crystal & space group & functional & result \\
\hline
Ba$_{3}$Pd$_{3}$Sn$_{2}$ & Pnma & DFT (r2SCAN) & closest Pd–Sn contact distance 2.65 Å; closest Ba–Pd contact distance 3.05 Å \\
K$_{2}$LiUBr$_{6}$ & Fm-3m & r2SCAN+U & closest Li–Br contact distance 2.69 Å; closest U–Br contact distance 2.88 Å; closest K–Br contact distance 3.94 Å \\
In$_{5}$Te & Cmmm & DFT (r2SCAN) & first-neighbor distance r(In–In) 3.09 Å; closest In–Te contact distance 3.18 Å \\
Sr$_{2}$Cu$_{3}$Ge$_{5}$ & Ibam & DFT (r2SCAN) & closest Cu–Ge contact distance 2.46 Å; closest Sr–Ge contact distance 3.16 Å \\
hafnium digermanide & Fddd & DFT (r2SCAN) & first-neighbor distance r(Ge–Ge) 2.70 Å; closest Hf–Ge contact distance 2.73 Å \\
BaPt$_{4}$Ge$_{4}$ & I4/m & DFT (r2SCAN) & closest Pt–Ge contact distance 2.47 Å; closest Ba–Pt contact distance 3.39 Å \\
tin(IV) pyrophosphate & P2$_{1}$/c & DFT (r2SCAN) & closest P–O contact distance 1.51 Å; closest Sn–O contact distance 2.02 Å \\
Sr$_{8}$Sb$_{5}$Te & I-4 & r2SCAN+rVV10 & closest Sr–Sb contact distance 3.31 Å; closest Sr–Te contact distance 3.35 Å \\
Ag$_{2}$AsO$_{4}$ & Fddd & DFT (r2SCAN) & closest As–O contact distance 1.70 Å; closest Ag–O contact distance 2.20 Å \\
Ca$_{2}$Cu$_{3}$Si & Cm & DFT (r2SCAN) & closest Cu–Si contact distance 2.41 Å; closest Ca–Cu contact distance 2.90 Å \\
La$_{2}$Fe$_{2}$Sn$_{2}$C & C2/m & DFT (r2SCAN) & closest Fe–C contact distance 1.81 Å; closest Fe–Sn contact distance 2.59 Å; closest La–C contact distance 2.82 Å \\
RbTlZn$_{2}$Cl$_{8}$ & P-1 & r2SCAN+rVV10 & closest Zn–Cl contact distance 2.22 Å; closest Tl–Cl contact distance 2.37 Å; closest Rb–Cl contact distance 3.32 Å \\
Na2MgO2 & P21/c & DFT (r2SCAN) & closest Mg–O contact distance 1.94 Å; closest Na–O contact distance 2.29 Å \\
K$_{2}$NaPaO$_{4}$ & P2/m & DFT (r2SCAN) & closest Pa–O contact distance 2.05 Å; closest Na–O contact distance 2.41 Å; closest K–O contact distance 2.65 Å \\
Hf3Zr2Bi2 & C2/m & DFT (r2SCAN) & closest Hf–Bi contact distance 2.95 Å; first-neighbor distance r(Hf–Hf) 3.04 Å; closest Zr–Bi contact distance 3.08 Å \\
Rb$_{4}$BaPu$_{3}$O$_{12}$ & Im-3m & DFT (r2SCAN) & closest Pu–O contact distance 1.87 Å; closest Ba–O contact distance 2.53 Å; closest Rb–O contact distance 3.11 Å \\